Simulation summary

- clean bixbyite In₂O₃(111) surface, surface In atom (bonded to 5 O, and to N of the adsorbate; 0.9 Å below the adsorbate-free surface's top heavy atom; one of 2 alike) beside intact adsorbed Hf(NEtMe)4, 0.56 nm⁻² coverage: r²SCAN on r²SCAN+rVV10 geometries Bader charge of In (ground state) 1.89 e, Bader charge of In (with the core hole, counting its charge) 2.29 e, range of the initial-state In 3d5/2 shifts over the like atoms (highest less lowest) 0.07 eV
- added In atom in a-TiN, seeded in the largest open-volume sites and relaxed, site-averaged: r2SCAN (remark: a learned potential made the glass) Bader charge of In (at the easiest hop's saddle) -0.11 e
- wurtzite ZnO [P63mc], Ag on Zn's site next to In on Zn's site, charge 0, atom: In with 4 O at 2.03 to 2.07 Å, part of the defect: r2SCAN Bader charge of In (ground state) 1.80 e
- cubic AuAl₂ [Fm3̄m], vacancy-assisted indium migration, replacing aluminum, with an aluminum-site vacancy as its partner: r2SCAN Bader charge of In (in the lowest state) 0.52 e, magnetic moment of In (in the lowest state) 0 μB, relaxation volume (in the lowest state) 5.4 Å³, shortest In-Au distance (in the lowest state) 2.71 Å, shortest In-Al distance (in the lowest state) 3.03 Å
- NbB2 [P6/mmm], In migration by the vacancy mechanism, on Nb's site, paired with a vacancy of Nb: r2SCAN Bader charge of In (at the transition state) 0.92 e, magnetic moment of In (at the transition state) 0 μB, relaxation volume (at the transition state) 7.6 Å³, shortest In-B distance (at the transition state) 2.34 Å, shortest In-Nb distance (at the transition state) 2.58 Å
- hydroxylated hexagonal La₂O₃(0001) with a surface OH concentration of 10.0 × 10¹⁴ cm⁻², In atom (in C2H6In; bonded to 2 C, and to 2 O of the surface) of the adsorbed product of the step O-H* + InMe3 → O-InMe2* + CH4, 0.83 nm⁻² coverage: r²SCAN on r²SCAN+rVV10 geometries (remark: one of several forms of this termination; the surface is metastable, as it has a lower form; the product may have lower forms; a little less sure, as it converged slowly) Bader charge of In (with the core hole, counting its charge) 1.82 e, adsorbate's gain of Bader electrons with the core hole (which overstates the charge transfer) 0.27
- hexagonal Pd₂Si [P6̄2m], indium interstitial defect: r2SCAN Bader charge of In 0.68 e, magnetic moment of In 0 μB, relaxation volume 23.8 Å³, shortest In-Pd distance 2.56 Å, shortest In-Si distance 2.86 Å